Relaxed structures from a DFT study of F on O's site next to N on O's site in TiO2 (I41/amd)

They can include metastable forms, forms that only their symmetry keeps from distorting, and reference structures, such as a clean host or a free molecule. Many lattices were held, and may come from another functional. Learned potentials proposed many of the starting structures, and made any amorphous part.

A supercell with the defect (1 F, 1 N, 46 O and 24 Ti atoms), relaxed in r2SCAN:
72
Lattice="0 0 -9.5809 7.5551 -7.5551 0 -9.4438 -1.8888 4.7904" pbc="T T T"
Ti 3.809 -4.759 -8.381
Ti -0.013 -0.947 -8.386
O 1.91 -4.748 -7.98
O -1.89 -0.964 -7.979
O -0.004 -4.718 -6.402
O 3.786 -4.723 -6.396
O -3.777 -0.917 -6.401
O -0.007 -0.937 -6.397
Ti 1.894 -8.481 -5.987
Ti -1.893 -4.718 -5.968
Ti 1.893 -4.692 -5.975
Ti -1.881 -0.949 -5.991
O -1.902 -6.609 -5.584
O 1.881 -6.605 -5.572
O 5.666 -6.611 -5.574
O -5.631 -2.811 -5.568
O -1.923 -2.833 -5.593
O 1.882 -2.832 -5.634
O -1.881 -8.494 -3.999
O 1.885 -8.483 -3.989
O -5.685 -4.723 -3.998
O -1.908 -4.721 -4.019
O 1.914 -4.71 -4.011
O -1.897 -0.948 -4.003
Ti -1.873 -6.618 -3.594
Ti 1.893 -6.582 -3.591
Ti 5.669 -6.614 -3.591
Ti -5.704 -2.784 -3.586
Ti -1.965 -2.822 -3.58
Ti 1.745 -2.825 -3.536
O -3.771 -6.619 -3.186
O 0.003 -6.595 -3.187
O 3.78 -6.613 -3.183
O -0.043 -2.851 -3.22
O -7.563 -2.82 -3.194
O -3.805 -2.846 -3.197
O -1.886 -6.615 -1.612
O 1.891 -6.591 -1.604
O 5.668 -6.616 -1.611
O -5.673 -2.821 -1.61
O -1.914 -2.819 -1.631
N 1.925 -2.824 -1.645
Ti -3.777 -6.617 -1.197
Ti 0 -6.624 -1.191
Ti 3.781 -6.619 -1.2
Ti -7.546 -2.858 -1.192
Ti -3.763 -2.839 -1.194
Ti 0.074 -2.839 -1.181
O -0.007 -8.497 -0.785
O -3.762 -4.727 -0.805
O -0.02 -4.731 -0.779
O 3.822 -4.738 -0.777
O -3.791 -0.946 -0.785
O -0.031 -0.937 -0.78
O -3.766 -6.611 0.79
O 0.023 -6.62 0.793
O 3.786 -6.624 0.798
O -7.542 -2.839 0.777
O -3.771 -2.845 0.787
O 0.04 -2.836 0.796
Ti 0 -8.51 1.196
Ti -3.615 -4.731 1.18
Ti 0.077 -4.731 1.187
Ti -3.784 -0.959 1.202
F -5.632 -4.726 1.47
O -1.886 -8.513 1.604
O 1.89 -8.517 1.61
O -1.847 -4.728 1.571
O -3.788 -4.723 3.102
O -0.001 -8.5 3.186
Ti -1.885 -8.507 3.593
Ti -5.701 -4.715 3.698

A supercell with the defect (1 F, 1 N, 46 O and 24 Ti atoms), relaxed in HSE06:
72
Lattice="0 0 -9.5809 7.5551 -7.5551 0 -9.4438 -1.8888 4.7904" pbc="T T T"
Ti 3.81 -4.766 -8.38
Ti -0.013 -0.947 -8.385
O 1.907 -4.75 -7.97
O -1.889 -0.962 -7.969
O -0.004 -4.72 -6.411
O 3.786 -4.721 -6.404
O -3.777 -0.923 -6.411
O -0.007 -0.937 -6.407
Ti 1.895 -8.479 -5.989
Ti -1.892 -4.717 -5.965
Ti 1.892 -4.688 -5.974
Ti -1.879 -0.949 -5.991
O -1.899 -6.609 -5.574
O 1.886 -6.607 -5.563
O 5.665 -6.611 -5.566
O -5.638 -2.81 -5.556
O -1.919 -2.833 -5.583
O 1.88 -2.832 -5.629
O -1.884 -8.493 -4.008
O 1.884 -8.483 -3.997
O -5.689 -4.723 -4.01
O -1.91 -4.721 -4.028
O 1.899 -4.712 -4.021
O -1.9 -0.947 -4.012
Ti -1.873 -6.62 -3.594
Ti 1.892 -6.582 -3.592
Ti 5.67 -6.613 -3.592
Ti -5.707 -2.779 -3.586
Ti -1.969 -2.821 -3.579
Ti 1.736 -2.825 -3.535
O -3.773 -6.619 -3.177
O 0.001 -6.597 -3.178
O 3.78 -6.605 -3.174
O -7.563 -2.817 -3.184
O -3.805 -2.842 -3.19
O -0.043 -2.846 -3.207
N 1.925 -2.825 -1.655
O -1.886 -6.615 -1.622
O 1.891 -6.596 -1.615
O 5.668 -6.617 -1.621
O -5.674 -2.823 -1.619
O -1.919 -2.821 -1.641
Ti -3.778 -6.615 -1.197
Ti 0 -6.626 -1.192
Ti 3.781 -6.619 -1.201
Ti -7.543 -2.86 -1.192
Ti -3.759 -2.839 -1.195
Ti 0.082 -2.838 -1.178
O -0.005 -8.496 -0.776
O -3.758 -4.728 -0.796
O -0.011 -4.732 -0.769
O 3.817 -4.741 -0.765
O -3.79 -0.946 -0.775
O -0.024 -0.935 -0.77
O -3.758 -6.611 0.78
O 0.021 -6.62 0.784
O 3.786 -6.625 0.791
O -7.55 -2.838 0.767
O -3.763 -2.844 0.776
O 0.043 -2.835 0.787
Ti -0.001 -8.511 1.195
Ti -3.608 -4.732 1.181
Ti 0.08 -4.733 1.186
Ti -3.783 -0.962 1.202
F -5.631 -4.728 1.472
O -1.887 -8.513 1.614
O 1.89 -8.52 1.618
O -1.848 -4.726 1.579
O -3.787 -4.722 3.094
O -0.001 -8.496 3.176
Ti -1.885 -8.506 3.593
Ti -5.704 -4.715 3.704

A supercell with the defect (1 F, 1 N, 46 O and 24 Ti atoms), relaxed in PBEsol:
72
Lattice="0 0 -9.5809 7.5551 -7.5551 0 -9.4438 -1.8888 4.7904" pbc="T T T"
Ti 3.811 -4.759 -8.38
Ti -0.016 -0.947 -8.387
O 1.911 -4.751 -7.979
O -1.89 -0.965 -7.978
O -0.003 -4.715 -6.405
O 3.786 -4.719 -6.398
O -3.778 -0.915 -6.402
O -0.007 -0.934 -6.399
Ti 1.896 -8.48 -5.987
Ti -1.894 -4.719 -5.969
Ti 1.892 -4.692 -5.974
Ti -1.879 -0.95 -5.992
O -1.905 -6.609 -5.583
O 1.879 -6.604 -5.571
O 5.662 -6.611 -5.574
O -5.637 -2.812 -5.568
O -1.925 -2.833 -5.592
O 1.882 -2.831 -5.63
O -1.877 -8.495 -4.001
O 1.888 -8.484 -3.991
O -5.681 -4.723 -3.995
O -1.903 -4.722 -4.02
O 1.913 -4.711 -4.01
O -1.895 -0.949 -4.005
Ti -1.872 -6.618 -3.595
Ti 1.894 -6.581 -3.59
Ti 5.668 -6.613 -3.591
Ti -5.71 -2.784 -3.586
Ti -1.97 -2.821 -3.581
Ti 1.742 -2.824 -3.535
O -3.77 -6.624 -3.185
O 0.003 -6.601 -3.186
O 3.781 -6.614 -3.182
O -3.806 -2.852 -3.197
O -0.043 -2.854 -3.219
O -7.564 -2.824 -3.193
O -1.886 -6.609 -1.613
O 1.891 -6.59 -1.606
O 5.667 -6.612 -1.612
O -5.674 -2.814 -1.612
O -1.915 -2.817 -1.634
N 1.924 -2.822 -1.642
Ti -3.777 -6.618 -1.198
Ti 0 -6.625 -1.191
Ti 3.782 -6.619 -1.198
Ti -7.545 -2.857 -1.19
Ti -3.76 -2.84 -1.195
Ti 0.076 -2.839 -1.183
O -0.012 -8.497 -0.784
O -3.768 -4.727 -0.803
O -0.02 -4.73 -0.78
O 3.818 -4.737 -0.777
O -3.793 -0.946 -0.784
O -0.033 -0.938 -0.781
O -3.759 -6.613 0.788
O 0.027 -6.62 0.791
O 3.788 -6.624 0.797
O -7.543 -2.839 0.777
O -3.764 -2.844 0.785
O 0.042 -2.836 0.795
Ti -0.002 -8.509 1.197
Ti -3.612 -4.731 1.179
Ti 0.08 -4.729 1.186
Ti -3.787 -0.96 1.201
F -5.63 -4.729 1.476
O -1.886 -8.516 1.606
O 1.89 -8.523 1.61
O -1.845 -4.731 1.571
O -3.786 -4.72 3.101
O -0.001 -8.494 3.185
Ti -1.885 -8.508 3.594
Ti -5.699 -4.715 3.7

A supercell with the defect (1 F, 1 N, 46 O and 24 Ti atoms), relaxed in RPBE:
72
Lattice="0 0 -9.5809 7.5551 -7.5551 0 -9.4438 -1.8888 4.7904" pbc="T T T"
Ti 3.812 -4.759 -8.381
Ti -0.016 -0.947 -8.387
O 1.912 -4.757 -7.989
O -1.891 -0.972 -7.989
O -0.005 -4.716 -6.393
O 3.786 -4.723 -6.386
O -3.778 -0.907 -6.391
O -0.007 -0.934 -6.387
Ti 1.896 -8.479 -5.987
Ti -1.895 -4.718 -5.966
Ti 1.893 -4.692 -5.973
Ti -1.879 -0.951 -5.991
O -1.904 -6.61 -5.596
O 1.872 -6.603 -5.58
O 5.666 -6.611 -5.584
O -5.627 -2.811 -5.58
O -1.93 -2.833 -5.604
O 1.877 -2.831 -5.646
O -1.882 -8.495 -3.989
O 1.888 -8.482 -3.978
O -5.691 -4.722 -3.983
O -1.906 -4.722 -4.01
O 1.926 -4.709 -4
O -1.893 -0.95 -3.993
Ti -1.871 -6.618 -3.595
Ti 1.894 -6.579 -3.59
Ti 5.669 -6.613 -3.591
Ti -5.71 -2.782 -3.585
Ti -1.969 -2.821 -3.577
Ti 1.747 -2.824 -3.531
O -3.77 -6.616 -3.196
O 0.004 -6.594 -3.198
O 3.781 -6.618 -3.194
O -3.807 -2.856 -3.207
O -0.042 -2.859 -3.233
O -7.565 -2.816 -3.204
O -1.886 -6.615 -1.603
O 1.891 -6.585 -1.594
O 5.668 -6.616 -1.601
O -5.673 -2.818 -1.6
O -1.912 -2.813 -1.621
N 1.925 -2.821 -1.635
Ti -3.777 -6.618 -1.196
Ti -0.001 -6.625 -1.191
Ti 3.782 -6.62 -1.199
Ti -7.546 -2.858 -1.189
Ti -3.762 -2.841 -1.194
Ti 0.076 -2.84 -1.181
O -0.009 -8.497 -0.796
O -3.761 -4.728 -0.816
O -0.026 -4.729 -0.79
O 3.824 -4.736 -0.789
O -3.796 -0.946 -0.796
O -0.035 -0.939 -0.791
O -3.768 -6.613 0.801
O 0.023 -6.62 0.803
O 3.791 -6.624 0.807
O -7.538 -2.84 0.788
O -3.774 -2.845 0.797
O 0.049 -2.836 0.807
Ti -0.002 -8.51 1.197
Ti -3.613 -4.732 1.181
Ti 0.081 -4.73 1.188
Ti -3.787 -0.961 1.201
F -5.634 -4.725 1.448
O -1.886 -8.515 1.594
O 1.89 -8.518 1.6
O -1.844 -4.726 1.559
O -3.789 -4.724 3.109
O -0.001 -8.501 3.197
Ti -1.885 -8.507 3.594
Ti -5.701 -4.714 3.704
